PBE0-D3(BJ)//ωB97X-D3(BJ) gives the gas-phase dissociative ionization e⁻ + GeMe2(NMe2) → GeMe(NMe2)⁺ + CH3 + 2 e⁻ (remark: not checked against measurements) a 0 K thermochemical limit for the reaction of 9.25 eV. DFT (r2SCAN) predicts that an O atom (bonded to 2 Ga and 1 Zn; 3.53 Å from the defect) at an O vacancy (charge 0; the missing O was bonded to 2 In and 2 Zn; nearest metals In at 1.4 Å, Zn at 2.0 Å, Zn at 2.0 Å, Zn at 3.3 Å and Ga at 3.3 Å) in amorphous InGaZnO4 (cooled at 270 K/ps) (remark: not checked against measurements; a learned potential made the glass; the structure isn't a minimum in HSE06; includes a lasting rearrangement of the glass; with the core hole its sign may differ) has an initial-state ΔBE(O 1s) vs. the O mean in the defect-free film of 0.14 eV and an initial-state O 1s core-level binding energy shift relative to the same atom in the defect-free structure of -0.04 eV. r²SCAN+rVV10 predicts that InEt3 adsorbed on hydroxylated α-Al2O3(0001), with 15.3 bridging OH per nm² (coverage 0.73 per nm², intact) (remark: not checked against measurements) has a ΔE_ads (negative means binding) of -1.42 eV. r²SCAN+rVV10 predicts that the removal of one surface atom as H2O(g) on HF-adsorbed hydroxylated hexagonal La2O3(0001) (5.0 HF nm⁻², rearranged OH termination) (1.20 nm² cell) (remark: not checked against measurements; a rebuilt layer, which a real surface needn't reach; an upper bound) has a lowest removal energy found among the sites, with any ligands supplied by the surface of 1.41 eV. LDA on r²SCAN+rVV10 geometries gives a shorted capacitor of tetragonal (P4mm) KNbO3 (001) between Ir-ended IrAl(001) electrodes (17 cation planes thick, ending in NbO2, CsCl-type IrAl strained to fit the film, abrupt single-domain model) (remark: not checked against measurements; the electrode is strained by up to 6.1%; sensitive to the k-mesh; carriers spilled into the film in r2SCAN+rVV10, so barriers and fields reflect a pinned band edge, not the interface) a normal component of the electric field within the film (negative if directed against the polarisation) of -1.8 MV/cm. hybrid DFT (HSE06) gives TiP-type HfP [P63/mmc] (r2SCAN structure) a ⟨vF⟩ of 6.55 ×10⁵ m/s. r²SCAN+rVV10 predicts that initially bare amorphous HfO2, after adsorbing 10.0 HF per nm² (1.20 nm² cell) (remark: a rebuilt layer, which a real surface needn't reach; one patch of a glass that a learned potential made) has a mean Bader charge of added F bonded to 1 Hf of -0.75 e and a mean F-Hf bond length for added fluorine bonded to 1 Hf of 2.012 Å. r²SCAN+rVV10 predicts that Bi cluster with 2 atoms on Ta(110) (lowest form found, unreacted with the surface) (remark: this method missed its lab check) has a binding energy per atom relative to isolated adatoms (positive = bound) of 0.03 eV, a detachment energy of one atom to an isolated adatom of 0.06 eV and an Eb = (E_slab + n E_atom − E_cluster/slab)/n of 4.27 eV.